DFT results

Calculations on O interstitial defect in the vicinity of the orthorhombic Hf₀.₅Zr₀.₅O₂(100)/a-SiO₂ interface (in a-SiO₂, 1.3 Å from interface 1, nearest neighbours 1 O + 1 Si (q = 0) and 1 Hf + 1 Si (q = -2)) with r2SCAN (remark: one site in one model; a metastable level in HSE06; the same calculation in HSE06 missed its lab check) yield a position of the 0/-1 level above the valence-band top of orthorhombic Hf₀.₅Zr₀.₅O₂ of 1.76 eV and a position of the -1/-2 level above the valence-band top of orthorhombic Hf₀.₅Zr₀.₅O₂ of 0.83 eV.

Calculations on O interstitial defect in the vicinity of the orthorhombic Hf₀.₅Zr₀.₅O₂(100)/a-Al₂O₃ interface (0.6 Å into the orthorhombic Hf0.5Zr0.5O2 from interface 1, bonded to 1 Al + 1 Hf + 1 O + 1 Zr at charge +2, bonded to 1 Al + 1 Hf + 1 Zr at charge -2) with TASK (remark: one site in one model; the defect moves or rebonds away from this site; the same calculation in HSE06 missed its lab check) yield a position of the +2/0 level above the valence-band top of orthorhombic Hf₀.₅Zr₀.₅O₂ of 0.69 eV and a position of the 0/-2 level above the valence-band top of orthorhombic Hf₀.₅Zr₀.₅O₂ of 1.51 eV.